Computed values

We ran r2SCAN+rVV10 on a C atom (in C3H7Cl2HfO; bonded to H, O and 2 C) of the adsorbed product of the step O-HfCl3* + iPrOH → O-HfCl2(OiPr)* + HCl (earlier: HfCl4 binds at O-H and loses Cl as HCl) on α-cristobalite SiO2(101) surface with 4.9 single silanol groups per nm² (areal coverage of 0.61 per square nanometer) (remark: the product may have lower forms) and found that its d(C–H) is 1.10 Å, its d(C–O) is 1.42 Å, its C-C bond distance is 1.52 Å and its height above the topmost non-hydrogen atom of the adsorbate-free surface is 2.8 Å.
We ran r2SCAN+rVV10 on a C atom (bonded to H, 2 C and Ru; one of 9 alike) of intact adsorbed RuCp2 on clean Si(100)-p(2×2) with buckled dimers (areal coverage of 0.85 per square nanometer) (remark: partly dissociated, with a bond stretched by over 18%) and found that its d(C–H) is 1.08 Å, its min. C-C bond distance is 1.42 Å, its largest bond length d(C–C) is 1.43 Å, its d(C–Ru) is 2.23 Å and its height above the topmost non-hydrogen atom of the adsorbate-free surface is 2.1 Å.
We ran r2SCAN+rVV10 on a C atom (bonded to 2 H, O and C) of intact adsorbed BuOH on Ru(0001)-p(2×2)-O (θ = 1/4, hcp sites) (areal coverage of 0.99 per square nanometer) and found that its d(C–H) is 1.09 Å, its d(C–O) is 1.46 Å, its C-C bond distance is 1.51 Å and its height above the topmost non-hydrogen atom of the adsorbate-free surface is 2.1 Å.
We ran r2SCAN+rVV10 on a C atom (bonded to 2 H, C and Al; one of 2 alike) of intact adsorbed AlEt3 on non-crystalline Al2O3 carrying 7.2 fluorine atoms per nm² of surface (areal coverage of 0.90 per square nanometer) (remark: one small patch, and a learned potential made the glass; the surface is metastable, as it has a lower form; partly dissociated, with a bond stretched by over 18%; a bond of the surface opens) and found that its d(C–H) is 1.10 Å, its C-C bond distance is 1.54 Å, its d(C–Al) is 1.95 Å and its height above the topmost non-hydrogen atom of the adsorbate-free surface is 1.2 Å.
When a C atom (in C8H8O2Ru; bonded to H, 2 C and Ru; one of 4 alike) of the adsorbed product of the step Ru(chd)(CO)3 → Ru(chd)(CO)2* + CO (chd = 1,3-cyclohexadiene) on hydroxylated monoclinic HfO2(-111), with 2.3 terminal OH and 2.3 bridging OH per nm² (coverage 0.76 per nm²) is calculated with r2SCAN+rVV10 (remark: the product may have lower forms), the d(C–H) is 1.09 Å, the min. C-C bond distance is 1.45 Å, the largest bond length d(C–C) is 1.52 Å, the d(C–Ru) is 2.13 Å and the height above the topmost non-hydrogen atom of the adsorbate-free surface is 3.7 Å.
When a C atom (bonded to H, 2 C and Zr; one of 5 alike) of intact adsorbed ZrCp(NMe2)3 on Mo(110) (clean surface) (areal coverage of 0.89 per square nanometer) is calculated with r2SCAN+rVV10, the d(C–H) is 1.08 Å, the min. C-C bond distance is 1.41 Å, the largest bond length d(C–C) is 1.42 Å, the d(C–Zr) is 2.64 Å and the height above the topmost non-hydrogen atom of the adsorbate-free surface is 5.3 Å.